Calculated properties

We ran rev-vdW-DF2 on the band of the Se-H stretch of SeH bonded to Hf (one mode per cell) at the reacting site after the step O-HfCl3* + H2Se → O-HfCl2(SeH)* + HCl (earlier: HfCl4 binds at O-H and loses Cl as HCl) on alpha-cristobalite SiO$_{2}$ (101) surface carrying 4.9 × 10¹⁴ single silanols/cm² (1.6 nm² per periodic cell) (remark: the product may have lower forms) and found that its mean length of the stretching bonds is 1.487 Å.